InKO$_2$ (P$\bar{3}$m1)
functional: GGA-PBEsol
remark: doubtful
m$_h$* (harmonic average over directions): 1.449 m_e

HgSbO$_2$F (P2$_1$/m)
functional: rVV10
m$_h$* (harmonic average over directions): 1.149 m_e
Hill-averaged shear modulus G$_H$: 14.84 GPa
isotropic Young's modulus in the Voigt–Reuss–Hill (VRH) scheme: 40.21 GPa
Poisson's ratio (Hill): 0.354